In5As3Sb2 in C2/m, neutral As-on-In antisite (site 1 of 3), 30-atom cell; DFT-r2SCAN; mean density of states in a window of roughly ±0.4 eV centred on EF 0.468 states/eV per atom
FeCo3PtNi3 in P2/m, Mn substituting for Co (next to 2 Co, 2 Fe, 6 Ni and 2 Pt), 1 in 12; DFT-PBEsol; mean density of states in a window of roughly ±0.4 eV centred on EF 1.105 states/eV per atom; spin polarization P close to the Fermi level -46.57 %; net spin magnetisation per cell 41.49 Bohr magnetons; largest on-site spin moment 3.038 Bohr magnetons
Sn2In3IrLa3 in No. 157, point defect V_La^0, 27-atom cell; HISS; mean density of states in a window of roughly ±0.4 eV centred on EF 0.252 states/eV per atom
Al2Ni3Sr in No. 191, point defect Ge_Al, 1 in 12; DFT-r2SCAN; mean density of states in a window of roughly ±0.4 eV centred on EF 0.438 states/eV per atom
Sc2MgCSb in No. 123; DFT-r2SCAN; mean density of states in a window of roughly ±0.4 eV centred on EF 0.436 states/eV per atom
Pd2AgCo3Sb6 in No. 148; DFT-r2SCAN; mean density of states in a window of roughly ±0.4 eV centred on EF 0.593 states/eV per atom; E_mix (ref. CoPdSb2 and CoAgSb2, both P-3m1) 9.088 meV per atom
Al6Fe5 in No. 12, point defect Ru_Fe (8-fold site), 1 in 15; DFT-PBEsol; mean density of states in a window of roughly ±0.4 eV centred on EF 0.828 states/eV per atom; spin polarization P close to the Fermi level -41.86 %; net spin magnetisation per cell 12.35 Bohr magnetons; largest on-site spin moment 1.825 Bohr magnetons
NbTi3S8 in No. 164; GFN1-xTB (tight binding) (remark: doubtful: it relaxed to a cell whose proportions differ from the given one's by over 8%); mean density of states in a window of roughly ±0.4 eV centred on EF 1.277 states/eV per atom; Hill-averaged shear modulus GH 13.19 GPa; Young's modulus (Voigt–Reuss–Hill average) 35.98 GPa; elastic tensor component C11 97.04 GPa; elastic tensor component C12 19.95 GPa; elastic tensor component C13 20.14 GPa
Al3Nb2Hf4C3 in No. 15; DFT-HSE06; mean density of states in a window of roughly ±0.4 eV centred on EF 0.275 states/eV per atom
Ti2ZnN in P63/mmc, C substituting for N, 1 in 8; DFT-PBEsol; mean density of states in a window of roughly ±0.4 eV centred on EF 0.555 states/eV per atom
Al3Ir in No. 194, point defect Sn_Ir, 25% Sn; HSEsol; mean density of states in a window of roughly ±0.4 eV centred on EF 0.154 states/eV per atom
Cu2YO4 in No. 88; DFT-PBEsol; mean density of states in a window of roughly ±0.4 eV centred on EF 0.391 states/eV per atom; spin polarization P close to the Fermi level 24.93 %; largest on-site spin moment 0.246 Bohr magnetons
AuCuSi in F-43m; DFT-HSE06 (remark: doubtful); mean density of states in a window of roughly ±0.4 eV centred on EF 0.335 states/eV per atom
VWTa2S8 in No. 187; r2SCAN+D3(BJ) (remark: doubtful); mean density of states in a window of roughly ±0.4 eV centred on EF 0.329 states/eV per atom
Cr23C6 in Fm-3m, Pb substituting for Cr (4-fold site), 1 in 23; DFT-HSE06; mean density of states in a window of roughly ±0.4 eV centred on EF 0.565 states/eV per atom
CoBaF6 in No. 166, point defect V_Co^0, 32-atom cell; DFT-PBEsol; mean density of states in a window of roughly ±0.4 eV centred on EF 0.693 states/eV per atom; spin polarization P close to the Fermi level -93.33 %; net spin magnetisation per cell 7 Bohr magnetons; largest on-site spin moment 1.104 Bohr magnetons
HfTi3CN3 in No. 38, point defect Zr_Ti (next to 1 C and 5 N), 16.7% Zr; DFT-PBEsol; mean density of states in a window of roughly ±0.4 eV centred on EF 0.337 states/eV per atom
VZrHf5N7 in No. 160; SCAN+rVV10 (remark: not the ground state; doubtful); mean density of states in a window of roughly ±0.4 eV centred on EF 0.395 states/eV per atom
Cu9Al2Ge in P4/mmm; r2SCAN+D3(BJ); mean density of states in a window of roughly ±0.4 eV centred on EF 0.280 states/eV per atom
AlZn2Cu in No. 139, point defect Cu_Al^0, 36-atom cell; DFT-PBEsol; mean density of states in a window of roughly ±0.4 eV centred on EF 0.330 states/eV per atom
Ga2CuPd3 in No. 15, point defect Ag_Cu, 1 in 4; DFT-PBEsol; mean density of states in a window of roughly ±0.4 eV centred on EF 0.265 states/eV per atom
NiCu5Al6 in Cmmm; optB86b-vdW; mean density of states in a window of roughly ±0.4 eV centred on EF 0.239 states/eV per atom
CuRh5Sc2B2 in No. 127; r2SCAN+rVV10; mean density of states in a window of roughly ±0.4 eV centred on EF 0.464 states/eV per atom
WTa2CN2 in No. 156, point defect V_N^0 (next to 6 Ta), 24-atom cell; DFT-PBEsol; mean density of states in a window of roughly ±0.4 eV centred on EF 0.254 states/eV per atom